We ran mTASK on Nb2MnIn intermetallic in P4/mmm (under biaxial strain of -1.5% in the (001) plane, other dimensions fixed) and found that its density of states within about 0.2 eV of the Fermi energy is 0.592 states/eV per atom and its average electron speed at the Fermi level is 4.484 10⁵ m/s. We ran SevenNet-0+D3(BJ) (machine-learned potential) on ordered GaTe0.25Se0.75 in R3m and found that its volume per atom is 25.9 Å³/atom. We ran PBEsol+DMFT on Rh21CoPt2 in Immm and found that its computed bandgap is 0.00 eV. We ran DFT-r2SCAN on BiPTe2S4 in P1 and found that its electron band mass is 1.15 m_e. When the barium strontium bromide Ba2SrBr6 in P-62m is calculated with DFT-r2SCAN, the bulk modulus B0 is 33 GPa. We ran HSE06+D3 on GeIF3 in Cmc21 (at 3 GPa) and found that its lattice parameter along the a axis is 7.395 Å, its lattice parameter b is 11.18 Å, its c is 4.684 Å, its crystal density is 4.401 g/cm3, its mean nearest-neighbour (NN) spacing is 1.847 Å and its mean first-shell distance ⟨R⟩ for the I site is 2.408 Å. When Ag3Ga2 intermetallic in C2/m is calculated with DFT-PBEsol, the formation energy per atom is 0.07 eV atom⁻¹. We ran DFT-PBEsol on Ag2Ce2O2TeS in Imma and found that its crystal density is 7.587 g/cm3, its mean nearest-neighbour (NN) spacing is 2.540 Å, its lattice parameter along the a axis is 5.654 Å, its lattice parameter b is 5.696 Å, its c is 18.69 Å and its mean Ag-site bond distance (CN = 7) is 2.787 Å. When ScVIr6 intermetallic in P4/mmm (+2.25% shear deformation between [100] and [001]) is calculated with DFT-r2SCAN, the density of states within about 0.2 eV of the Fermi energy is 0.727 states/eV per atom, the strain-induced change in total energy is 5.376 meV per atom and the stress in shear is 5.260 GPa. When the lanthanum cerium copper silicide LaCeCu2Si2 in P-6m2 is calculated with DFT-r2SCAN (remark: doubtful), the formation energy per atom is -0.65 eV atom⁻¹. When Pd5PtSn8 intermetallic in P2/m (+1.2% shear deformation between [001] and [010]) is calculated with optB88-vdW, the density of states within about 0.4 eV of the Fermi energy is 0.368 states/eV per atom. When NbRhCoCu intermetallic in F-43m is calculated with DFT-HSE06, the volume per atom is 13.2 Å³/atom. When the magnesium cadmium mercury telluride Mg3Cd2HgTe6 in Cm is calculated with DFT-HSE06, the computed smallest valence-to-conduction band gap at the same k-point is 1.791 eV. When SiC in P3m1 (+1.5% shear deformation between [11-20] and [0001]) is calculated with DFT-HSE06, the computed bandgap is 2.57 eV. In experiments on unstrained SiC (α (mainly 6H), P63mc), the band gap is 2.86 eV (298 K). When the hafnium palladium selenide HfPd2Se6 in C2/m (under biaxial strain of +2% in the (010) plane, other dimensions fixed) is calculated with r2SCAN+rVV10, the computed bandgap is 0.20 eV. When the tantalum iridium nickel silicide Ta3IrNi3Si5 in R3m is calculated with v2-sregTM, the density of states within about 0.4 eV of the Fermi energy is 0.427 states/eV per atom. When the rubidium palladium sulfide Rb2PdS2 in Cmc21 is calculated with DFT-r2SCAN, the Hill shear modulus is 11.38 GPa, the isotropic Young's modulus in the Voigt–Reuss–Hill (VRH) scheme is 30.82 GPa, the νH is 0.353, the longitudinal sound speed in the polycrystalline material is 3.480 km/s and the shear sound speed (polycrystalline) is 1.657 km/s. We ran DFT-HSE06 on the potassium silver titanium selenide K2Ag2TiSe4 in C222 and found that its computed bandgap is 2.21 eV. When Ta5Ti3 intermetallic in P4/mmm is calculated with DFT-PBEsol, the density of states within about 0.2 eV of the Fermi energy is 1.843 states/eV per atom. We ran DFT-PBEsol on GeSi4C4Sn in I-4 and found that its softest optical mode frequency at q = 0 (negative if unstable) is 171.2 cm^-1. When C10H10O4Te2 in P-1 (under an applied pressure of 1 GPa) is calculated with HSE06+D3, the longest Te–neighbour distance in the first coordination sphere is 2.136 Å and the dilatation ΔV/V is -6.985 %. We ran PET-OMat-S (machine-learned potential) on Pb2CdNSb in P4/mmm and found that its elastic modulus C44 is 28.92 GPa, its νH is 0.291, its longitudinal sound speed in the polycrystalline material is 3.337 km/s, its shear sound speed (polycrystalline) is 1.811 km/s and its elastic Debye temperature θD is 206.8 K. We ran DFT-HSE06 on ordered Mg0.6Hg0.4Te in I-4m2 (remark: doubtful: it includes the strain energy of another functional's geometry) and found that its formation energy per atom is -0.73 eV atom⁻¹. We ran DFT-PBEsol on ordered Pd4Te0.5Se0.5 in C2 (under biaxial strain of +2% in the (001) plane, other dimensions fixed) and found that its density of states within about 0.2 eV of the Fermi energy is 0.714 states/eV per atom, its strain-induced change in total energy is 12.51 meV per atom and its average in-plane stress (tensile positive) is 6.003 GPa. When the cesium aluminum telluride CsAlTe2 in Immm (under an applied pressure of 8 GPa) is calculated with DFT-HSE06, the computed smallest valence-to-conduction band gap at the same k-point is 2.256 eV. When ordered In0.75Ga0.25S in Cm ((100) biaxial strain, ε = -2%) is calculated with r2SCAN+D3(BJ), the harmonic mean of the directional hole effective masses is 0.409 m_e, the strain-induced change in total energy is 7.341 meV per atom and the average in-plane stress (tensile positive) is -2.349 GPa. When the mercury iodide HgI in I4/mmm (under an applied pressure of 0.5 GPa) is calculated with HSE06+D3, the lattice parameter along the a axis is 4.942 Å, the c is 11.69 Å, the crystal density is 7.621 g/cm3, the mean nearest-neighbour (NN) spacing is 2.683 Å, the minimum first-shell coordination distance d_min of Hg is 2.623 Å and the longest Hg–neighbour distance in the first coordination sphere is 2.743 Å. Measurements on HgI (Hg2Cl2 type, I4/mmm) at ambient pressure find a = 4.924, c = 11.633 Å. Measurements on HgI (tetragonal, I4/mmm) at ambient pressure find a density of 7.7 g/cm³. We ran DFT-PBEsol on the zirconium oxide Zr27O49 in P3m1 (remark: doubtful: the cell isn't fully relaxed) and found that its density of states within about 0.4 eV of the Fermi energy is 0.170 states/eV per atom. We ran DFT (LDA) on rhombohedral Bi2Se3 in R-3m (-0.5% [11-20] uniaxial strain) and found that its computed smallest valence-to-conduction band gap at the same k-point is 0.372 eV. In the lab, unstrained Bi2Se3 (tetradymite type, R-3m) shows a band gap of 0.28 eV. When BaAu2 intermetallic in P6/mmm is calculated with MACE-MPA-0 (machine-learned potential), the bulk modulus B0 is 43 GPa. We ran HSEsol on Au2KPSe4 in I222 and found that its electron band mass is 0.67 m_e. We ran DFT-r2SCAN on the titanium platinum nickel silicide Ti3Pt2NiSi3 in P3m1 (+1% [11-20] uniaxial strain) and found that its harmonic mean of the directional hole effective masses is 1.745 m_e, its strain-induced change in total energy is 1.004 meV per atom and its applied uniaxial stress (σ > 0 for tension) is 2.172 GPa.